Crystal	Symmetry	Case	observed	Method	Remark	Result
orthorhombic TaPt intermetallic	#51	(110) facet, thickness t = 9.5 Å	-	HSE06	-	E_vac − E_F 4.43 eV
orthorhombic Y8ON3	#21	-	-	r²SCAN	-	heat of formation -1.48 eV per atom
monoclinic rubidium lutetium fluoride Rb3LuF6	#12	(010) facet, thickness t = 13.1 Å	-	HSE06	-	E_vac − E_CBM 1.40 eV
orthorhombic lanthanum copper antimonide LaCu2Sb2	#67	phosphorus substituting for antimony (P_Sb) (5-fold site), 1 of 12 replaced	-	HSE06	doubtful: it includes the strain energy of another functional's geometry	substitution energy -0.33 eV
cubic Nb15Rh intermetallic	#221	tantalum substituting for niobium (Ta_Nb) (site 4 of 4), 1 of 30 replaced	-	HISS	-	D(E) averaged from about 0.4 eV below to about 0.4 eV above E_F 0.958 states/eV per atom
Cu4ZnAl	C2/m	-	-	r2SCAN+D3(BJ)	-	D(E) averaged from about 0.2 eV below to about 0.2 eV above E_F 0.252 states/eV per atom
rhombohedral potassium palladium arsenide K4PdAs2	#166	(11-20) facet, thickness t = 8.3 Å	-	BLYP	-	E_vac − E_F 2.10 eV
Mg8LaZn4	I4/mmm	neutral Mg vacancy (12-fold site), 52-atom cell, from the pure elements	-	LDA	doubtful: it includes the strain energy of another functional's geometry	E_form 1.38 eV
NiAs-type AlAs	P63/mmc	Bi substituting for Al, 12.5% Bi	-	HSE06	-	D(E) averaged from about 0.4 eV below to about 0.4 eV above E_F 0.152 states/eV per atom
alpha-As2Te3	C2/m	Ag substituting for Te (site 3 of 3), 1 in 18	undoped As2Te3 (C2/m): band gap 1.0 eV (298 K)	HSE06	-	calculated largest gap near E_F 0.265 eV; calculated ε(lowest unoccupied) − ε(highest occupied) 0.000 eV
monoclinic Cs2Hg2Br2I3Cl	#6	-	-	r²SCAN	-	volume 45.4 Å3/atom
MgSc2Ir intermetallic	-	(110) slab, thickness ≈ 9 Å, indices referred to the ordered cell, Rh substituted for the outermost Ir	-	HISS	-	calculated electronic band gap 0.00 eV
Ga6N3P2As	Pm	Zn substituting for Ga (site 4 of 6), 1 in 12	-	r²SCAN	-	D(E) averaged from about 0.4 eV below to about 0.4 eV above E_F 0.073 states/eV per atom
CuIn2Bi2	C2/c	neutral In-on-Bi antisite, 30-atom cell, from the pure elements	-	HSE06	doubtful: it includes the strain energy of another functional's geometry	E_form -0.02 eV
Ti4Mo2Si5	C2/c	C substituting for Si (next to 4 Mo, 2 Si and 4 Ti), 1 in 20	-	r²SCAN	-	D(E) averaged from about 0.4 eV below to about 0.4 eV above E_F 0.465 states/eV per atom
rhombohedral niobium tin sulfide NbSn2S6	#148	neutral tin antisite on the niobium site (Sn_Nb), 36 atoms/cell	-	r2SCAN+D3(BJ)	-	D(E) averaged from about 0.4 eV below to about 0.4 eV above E_F 0.234 states/eV per atom